Compound & System & Theory & Remark & E$_{form}$,min + E$_{mig}$ (long-range), charge +1 [eV] \\
\hline
interstitial H in amorphous In-Ga-Zn-O with an In:Ga:Zn atomic ratio of 2:1:2 & 161-atom supercell, sample 1, E$_F$ at the CBM, referenced to ½H$_2$ & HSE06 & a learned potential made the glass; the activation energy is too high, to judge by measurements & 0.11 \\